{"compound": "amorphous Ga₂O₃", "system": "Ga atom (neighbours O at 1.84, 1.86, 1.93, 1.99 and 2.02 Å; nearest metal Ga at 2.80 Å; 3.08 Å from the defect) at interstitial H (charge 0; as unbonded H; nearest metals Ga at 2.4 Å, Ga at 2.7 Å, Ga at 2.8 Å, Ga at 2.9 Å and Ga at 3.0 Å)", "method": "LAK on r2SCAN geometries", "remark": "a learned potential made the glass; this form is never the stable one in HSE06", "s-projected atomic spin population (PAW sphere) [electrons]": -0.001, "p-electron spin moment of the atom within its PAW sphere [electrons]": -0.001, "net spin of d character in the atom's projector augmented-wave sphere [electrons]": 0.000}
{"compound": "gaseous AlOCl2", "system": "name: dichlorooxoaluminium", "method": "binary-encounter-Bethe (BEB) theory on Hartree-Fock orbitals with an ωB97M-V threshold", "remark": "not checked against measurements", "total cross section for ionization by electron impact at 200 eV [Å²]": 7.22, "total cross section for ionization by electron impact at 500 eV [Å²]": 4.23, "total cross section for ionization by electron impact at 1000 eV [Å²]": 2.56}
{"compound": "H₂O adsorbed on hydroxylated m-HfO₂(-111), 2.3 terminal + 2.3 bridging OH nm⁻²", "system": "molecularly adsorbed at 0.76 per nm²", "method": "r2SCAN+rVV10", "remark": "not checked against measurements", "E_ads (negative for stable adsorption) [eV]": -1.40}
{"compound": "ceria (CeO₂)", "space_group": "Fm-3m", "system": "Ba substituting for Ce, each chemical potential set to the energy per atom of the pure element", "method": "r2SCAN with HSE06 band edges", "remark": "not checked against measurements", "formation energy with the Fermi level at midgap [eV]": 6.23, "q minimizing the formation energy E_f(q) at EF = Eg/2 above the VBM [e]": -2}
{"compound": "β-Si₃N₄", "space_group": "P6₃/m", "system": "native Si interstitial, total spin moment of 1 μB in the +1 charge state and 0 μB in the 0 charge state", "method": "r²SCAN", "remark": "the spin is unsure; such energies were too low in their lab check", "Eem for electron capture at q = +1 (vertical, if radiative) [eV]": 1.23, "E_opt (vertical), electron photoionization to the conduction band from charge 0 [eV]": 3.13, "vertical emission energy for radiative hole capture at charge state 0 [eV]": 1.85, "vertical photoionisation energy for hole release from charge state +1 [eV]": 3.76}
{"compound": "O vacancy whose neighbors include 2 N in place of 2 O, near the interface of a-HfO₂ on a-In₃GaZn₂O₈", "system": "depth in a-HfO₂ = 0.1 Å, relative to interface 1", "method": "HISS", "remark": "one site in one model; a metastable level in HSE06; the defect moves or rebonds away from this site; includes a wider rearrangement of the stack; the same calculation in HSE06 missed its lab check", "thermodynamic transition level ε(+1/0) relative to the valence band maximum of amorphous In₃GaZn₂O₈ [eV]": 1.12}
{"compound": "reaction CoO(iPr-amd)* → CoO* + iPr-amd* on Co(0001)", "system": "iPr-amd: N,N'-diisopropylacetamidinate", "method": "harmonic transition-state theory on optB88-vdW//rev-vdW-DF2", "remark": "the same calculation in rev-vdW-DF2 missed its lab check on barriers", "log10 of the forward rate coefficient in s⁻¹ at 200 °C": 3.2, "log10 of the forward rate coefficient in s⁻¹ at 300 °C": 4.9, "log10 of the forward rate coefficient in s⁻¹ at 400 °C": 6.1, "log10 of the reverse rate constant in s⁻¹ at 300 °C, per site at unit coverages": 9.9}
{"compound": "SiHCH₃ on a ScSi(010) surface terminated by both Sc and Si atoms (indexed with c < a < b)", "method": "r2SCAN+rVV10//rev-vdW-DF2", "remark": "the same calculation in rev-vdW-DF2 missed its lab check", "formation energy taking CH₄(g), SiH₄(g) and H₂(g) as reference states [eV]": -0.34}
{"compound": "Mo(CO)₆ on a suspended single layer of MoS₂", "system": "molecularly adsorbed at 0.72 per nm²", "method": "RPA+rSE@PBEsol//r2SCAN+rVV10", "remark": "not checked against measurements", "E_ads (negative for stable adsorption) [eV]": -0.37}
{"compound": "bare Si0.5Ge0.5(100), with buckled dimers (p(2×2))", "system": "Cl atom (in ClMoO2; bonded to Mo) of reacted MoO2Cl2 (split into ClMoO2 (on Ge and Si) and Cl (on Si)), coverage 0.82 per nm²", "method": "r2SCAN+rVV10", "remark": "one random arrangement of the alloy; other products may be lower", "length of the Cl–Mo bond [angstrom]": 2.24, "height z (z = 0 at the top heavy atom of the adsorbate-free surface) [angstrom]": 3.1}
{"compound": "CH₂CC(a) → CHCC(a) + H(a) on Al₃Sc(111)-Al/Sc", "method": "harmonic transition-state theory on rev-vdW-DF2", "remark": "this method missed its lab check on barriers", "log10 of the forward rate coefficient in s⁻¹ at 200 °C": 8.6, "log10 of the forward rate coefficient in s⁻¹ at 300 °C": 9.3, "log10 of the forward rate coefficient in s⁻¹ at 400 °C": 9.8, "log10 of the reverse rate constant in s⁻¹ at 300 °C, per site at unit coverages": 5.7}
{"compound": "the transition state of the gas-phase protolysis ZrCl4 + CH3OH → Zr(CH3O)Cl3 + HCl", "system": "singlet path", "method": "ωB97X-D3(BJ)", "r_Zr–Cl (breaking bond) [angstrom]": 2.77, "Mayer bond order of the breaking Zr–Cl bond": 0.41, "r_H–O (breaking bond) [angstrom]": 1.41, "Mayer bond order of the breaking H–O bond": 0.21, "bond-forming Zr···O distance [angstrom]": 2.00, "Mayer bond order of the incipient Zr···O bond": 0.75}
{"compound": "amorphous InGaZnO4", "system": "reaction Ga-O + HF → Ga-F + H-O of one molecule with one Ga-O bond, at one 1.84 Å bond picked as typical, with the attacked Ga bonded to 4 O, and the leaving O to 2 Ga and 2 In at angles of 104°, 121° and 135° to the bond", "method": "PBE0-D3(BJ) on r2SCAN+rVV10 geometries", "remark": "the same calculation in r2SCAN+rVV10 missed its lab check on reaction energies; a learned potential made the glass; other bonds change too; the search is unsure in glasses with a metal; the molecule falls apart with no barrier; the attacked bond doesn't fully break", "net reaction energy E_rxn (reference: molecule in vacuum and empty glass matrix, negative values favorable) [eV]": -0.33}
{"compound": "PtAl", "space_group": "P2₁3", "system": "random vacancies on the Al sublattice, 6.2 defects per 100 lattice sites, i.e. 12% of the Al sublattice", "method": "PBEsol", "DOS at EF [states/(eV atom)]": 0.37}
{"compound": "*CH₂CH(CH₂)O → *CH₂CHCH₂ + *O over Ir(211)", "method": "rev-vdW-DF2", "remark": "not checked against measurements", "energy change of the surface reaction, each species adsorbed on its own [eV]": -1.46}
{"compound": "Al₂O₃", "space_group": "R-3c", "system": "corundum prototype, 1D strain along the normal to (10-10), transverse lattice vectors frozen", "method": "r²SCAN", "minimum eigenvalue of the acoustic tensor at 12% tensile strain [GPa]": 3.3}
{"compound": "sinoite (Si₂N₂O)", "system": "Al substituting for Si neighboring an O-site vacancy, q = +1", "method": "r²SCAN", "remark": "the vacancy's electrons may be shared out unevenly", "q_Bader(Si) for one atom 4.9 Å from the defect center [e]": 3.12}
{"compound": "gaseous NbF3⁻", "system": "doublet, anion of: niobium trifluoride", "method": "r2SCAN-D4//ωB97X-D3(BJ)", "remark": "a ground state's spin is unsure", "electronic energy of the quartet relative to the doublet [eV]": -0.07}
{"compound": "bare Mo(110) slab", "system": "reaction Mo(MeCp)(CO)2(NO) → O* + C8H7MoNO2* (Mo(MeCp)(CO)2(NO) = dicarbonyl(methylcyclopentadienyl)(nitrosyl)molybdenum) at a full inhibitor layer of butanethiol (bound by BuSH → C4H9S* + ½ H2; 5.9 per nm²), 1.54 nm² slab cell, gas phase at 10 Pa", "method": "transition-state theory on r2SCAN+rVV10", "remark": "not checked against measurements; from a constrained structure, not a true saddle; the final products' energy is unknown; the top may be a constrained point on the way into the layer; with estimated vibrations", "base-10 logarithm of the per-site net rate in s⁻¹ at 150 °C, assuming no competing reactions": -43.7, "base-10 logarithm of the per-site net rate in s⁻¹ at 250 °C, assuming no competing reactions": -36.2, "base-10 logarithm of the per-site net rate in s⁻¹ at 350 °C, assuming no competing reactions": -31.0}
{"compound": "amorphous oxide with a metal composition of In:Ga:Zn = 2:2:1", "system": "O atom (bonded to 2 In and 1 Ga; to 3 In and 1 Ga without the defect; 3.47 Å from the defect) at interstitial H (charge +1; as a hydroxyl; nearest metals In at 2.6 Å, In at 2.8 Å, In at 2.9 Å, In at 3.0 Å and Ga at 3.1 Å)", "method": "HSE06 on r2SCAN geometries", "remark": "such values missed their lab check; a learned potential made the glass", "C_Q(¹⁷O) [MHz]": 5.08}
{"compound": "dual cation-doped m-Hf₀.₅Zr₀.₅O₂ (P21/c) with Al on 6.25% and Sc on 6.25% of cation sites and charge-compensating vacancies on 3.12% of O sites", "system": "zero stress, one Hf₁₄Zr₁₄Al₂Sc₂O₆₂ special quasirandom structure (SQS)", "method": "HSE06 on r2SCAN+rVV10 geometries", "remark": "not checked against measurements", "calculated VBM–CBM gap (counting any defect levels) [eV]": 5.2}
{"compound": "GeSi3", "space_group": "P-4m2", "system": "interstitial Mn, an ordered alloy, with the pure elements as reservoirs", "method": "r2SCAN with HSE06 band edges", "remark": "a lower state may be missing; not checked against measurements", "formation energy with the Fermi level at midgap [eV]": 1.49, "q minimizing the formation energy E_f(q) at EF = Eg/2 above the VBM [e]": 1}
{"compound": "isolated neutral Ca–La diatomic system", "system": "lowest-energy spin-unrestricted solution found", "method": "scalar-relativistic r2SCAN", "net number of unpaired electrons at 0.8 Å": 1, "net number of unpaired electrons at 0.9 Å": 1, "net number of unpaired electrons at 1 Å": 3, "net number of unpaired electrons at 1.1 Å": 3, "net number of unpaired electrons at 1.2 Å": 5, "net number of unpaired electrons at 1.3 Å": 5}
{"compound": "w-AlN", "system": "Mg substituting for Al neighboring a N-site vacancy, lowest formation energy configuration for each q", "method": "HSE06", "remark": "not checked against measurements", "min eig(Pij), elastic dipole tensor, q = +1, EF − E_VBM = 0 (positive for expansion) [eV]": 6.1, "middle principal elastic dipole moment at charge +1, Fermi level at VBM (sign convention: positive expands the crystal) [eV]": 7.1, "largest principal value of the elastic dipole tensor in charge state +1 with the Fermi level at the VBM (positive for lattice expansion) [eV]": 12.7}
{"compound": "TiSi₂", "space_group": "Cmcm", "system": "glide by [001] on the (010) slip plane, glide plane in the 1.58 Å interlayer gap, a the shortest and b the longest lattice vector", "method": "LDA on r2SCAN geometries", "remark": "not checked against measurements", "γus (normal relaxation only) [mJ/m²]": 2583}
{"compound": "the fcc Rh(111) / 7 atomic planes of Ti-terminated rock-salt TiN(111) / fcc Rh(111) junction", "system": "listed from the bottom up, matched at 9:7:9 surface cells, strained by up to 1.2%, each crystal's close-packed rows turned from the last one's by 19° then 19°, the two leads twinned", "method": "PBEsol", "remark": "the same calculation in r2SCAN missed its lab check; an idealized interface", "Wa of the upper Rh/TiN interface [J m⁻²]": 5.61}
{"compound": "the gas-phase dissociation nHexNH2 → CH3CH2CH2CH2CH2CHNH2 + H", "system": "parent molecule: hexylamine", "method": "ωB97M-V//ωB97X-D3(BJ)", "remark": "not checked against measurements", "bond dissociation energy D_0 [eV]": 3.86}
{"compound": "interstitial O at the asymmetric 53-degree grain boundary (12 -10 -2 3)/(-4 -6 10 13) in hcp Ru", "system": "MLFF-screened site, rank 153 out of 161 counting from the most stable, areal solute concentration 0.77 atoms/nm²", "method": "PBEsol", "remark": "not checked against measurements", "energy of segregation from the most favorable bulk Ru site (negative for exothermic segregation) [eV]": 0.39}
{"compound": "polar orthorhombic (Pca21) Hf0.5Zr0.5O2 with Sr on 9.38% of the cation sites and compensating vacancies on 4.69% of the O sites", "system": "stress-free, one quasi-random Zr15Hf14Sr3O61 cell, single domain, axis 1 the long one and 3 along the polarization as counted from fluorite", "method": "r²SCAN", "remark": "not checked against measurements", "piezoelectric strain coefficient d33 [pm/V]": -2.6, "piezoelectric strain coefficient d31 [pm/V]": -0.7, "piezoelectric strain coefficient d32 [pm/V]": -2.7, "piezoelectric strain coefficient d15 [pm/V]": 3.1, "piezoelectric strain coefficient d24 [pm/V]": 9.1, "thin-film piezoelectric coefficient d33,f along c, substrate-clamped [pm/V]": -3.63}
{"compound": "reaction Al(C2H5)2(hfac)* → Al(C2H5)(hfac)* + C2H5* on Al-terminated θ-CuAl2(001)", "system": "hfac: hexafluoroacetylacetonate", "method": "harmonic transition-state theory on rev-vdW-DF2", "remark": "this method missed its lab check on barriers; the barrier may be too low, as DFT didn't follow the whole path", "log10 of the forward rate coefficient in s⁻¹ at 200 °C": 7.9, "log10 of the forward rate coefficient in s⁻¹ at 300 °C": 8.7, "log10 of the forward rate coefficient in s⁻¹ at 400 °C": 9.3, "log10 of the reverse rate constant in s⁻¹ at 300 °C, per site at unit coverages": 4.8, "log10 of the reaction probability per gas-surface collision at 300 °C": 0.0}
{"compound": "amorphous Ga-Zn-O with Ga:Zn = 1:2", "system": "O atom (bonded to 1 Ga and 2 Zn at 1.84 to 1.92 Å), pristine structure from quench run 1", "method": "r²SCAN", "remark": "such values missed their lab check; a learned potential made the glass", "C_Q(¹⁷O) [MHz]": 3.68, "EFG tensor asymmetry": 0.72}
{"compound": "CO on mono-Cl-terminated Ge(100)-(2×1), both dimer atoms carrying one Cl each", "system": "molecularly adsorbed at 0.78 per nm²", "method": "r2SCAN+rVV10", "surface deformation energy [eV]": 0.00, "ΔE_def of the adsorbate [eV]": 0.00, "adsorbate-surface interaction energy relative to the deformed fragments [eV]": -0.10, "nonlocal correlation contribution to the adsorption energy (dispersion) [eV]": -0.07, "change in zero-point vibrational energy on adsorption [eV]": 0.01, "largest harmonic wavenumber of the adsorbed species [cm^-1]": 2190}